Computed values

2H-MoTe2 (P63/mmc) with P on 1% of the Te sites (2.6×10²⁰ cm⁻³) (bulk layered crystal, periodic array of neutral dopants, at the undoped r2SCAN+rVV10 lattice, no spin-orbit coupling) was studied in LAK on r²SCAN+rVV10 geometries (remark: not checked against measurements), where its spin magnetic moment per dopant atom equals 0.99 μB, its magnetic moment of the phosphorus atom equals 0.16 μB and its spin moment on the atoms adjacent to P equals 0.24 μB.
AlN (P63mc) with Sn on 6.25% of the Al sites (3.0×10²¹ cm⁻³) (periodic array of neutral dopants, at the undoped r2SCAN lattice, no spin-orbit coupling) was studied in LAK on r²SCAN geometries (remark: not checked against measurements), where its spin magnetic moment per dopant atom equals 1 μB, its magnetic moment of the tin atom equals 0.19 μB and its spin moment on the atoms adjacent to Sn equals 0.46 μB.
Within r²SCAN, α-Ga₂O₃ (R-3c) doped with Ta on 1.56% of the Ga sites (6.5×10²⁰ cm⁻³) (dopants neutral and periodically arranged, cell fixed at undoped r2SCAN, Wyckoff site symmetry 1, no SOC) (remark: not checked against measurements; another form is close in energy, and other methods may prefer it) is found to have a spin magnetic moment per dopant atom of 1.01 μB, a magnetic moment of the tantalum atom of 0.72 μB and a spin moment on the atoms adjacent to Ta of 0.03 μB.
Within TASK on r²SCAN geometries, heavily Re-doped In₂O₃ (Ia-3) with 3.12% substitution on the In sublattice (9.5×10²⁰ cm⁻³) (neutral dopants periodically arranged on sites of symmetry -3 with 6-fold oxygen coordination, undoped lattice constants from r2SCAN, SOC omitted) (remark: not checked against measurements) is found to have a spin magnetic moment per dopant atom of 3.07 μB, a magnetic moment of the rhenium atom of 2.61 μB and a spin moment on the atoms adjacent to Re of -0.01 μB.
Within HSE06 on r²SCAN+rVV10 geometries, 2H-WSe2 (P63/mmc) with Sb on 6.25% of the Se sites (2.0×10²¹ cm⁻³) (bulk layered crystal, periodic array of neutral dopants, at the undoped r2SCAN+rVV10 lattice, no spin-orbit coupling) (remark: not checked against measurements; unreliable, as the coarse k-mesh may polarize the carriers falsely) is found to have a spin magnetic moment per dopant atom of 0.36 μB, a magnetic moment of the antimony atom of 0.07 μB and a spin moment on the atoms adjacent to Sb of 0.12 μB.